InNaO [P4/mmm]
functional: PBEsol
bulk modulus: 52 GPa

Y2ScGaAlN5 [Cm], +1.5% uniaxial strain along [100]
functional: WC
calculated band gap: 0.88 eV

Pb2TiTaO6 [P4/mmm]
functional: AM05
average volume per atom: 12.7 Å3/atom

ordered VSe1.5S0.5, two-dimensional crystal
functional: PBE
formation enthalpy: -0.74 eV/atom